Crystal & Space group & System & Method & Remark & Result & lab value \\
\hline
Ga5 Ti1 V1 & Pmc2$_1$, no. 26 & - & PET-OMAD-S (machine-learned potential) & - & volume 15 Å³ per atom & - \\
Ga1 Lu1 N3 Y1 & Imm2, no. 44 & at 9 GPa & DFT-PBE & - & calculated smallest direct gap 1.758 eV & - \\
rutile (titanium dioxide) & - & - & DFT-PBE & - & hole mass (harmonic mean over directions) 3.307 m_e & TiO2 (anatase, I41/amd): hole mass 0.8 m_e (298 K) \\
K3Cu3As2 & R-3m & +3% biaxial strain in the (0001) plane, other dimensions held & DFT-r2SCAN & - & calculated band gap 1.5 eV & - \\
Bi1 Ga1 Ge2 Te5 & P3m1, no. 156 & P3m1 order with 30% unlike pairs & optB86b-vdW & doubtful: it includes the strain energy of another functional's geometry & formation energy -0.1 eV per atom & - \\
Hf1 Re2 & P6$_3$/mmc, no. 194 & +1.5% biaxial strain in the (0001) plane & DFT-r2SCAN & without LO-TO splitting & highest zone-center phonon frequency 236 cm⁻¹ & - \\
ordered Ta$_{0.25}$Nb$_{0.75}$W & Cmmm, no. 65 & - & AM05 & - & volume 16 Å³ per atom & - \\
CuNb2MoCo8 & P-4m2 & - & MACE-MPA-0 (machine-learned potential) & - & volume 12 Å³ per atom & - \\